DFT results

Calculations on BiAlNi6 (Pmm2, #25) with LDA yield a volume of 11.8 Å³/atom.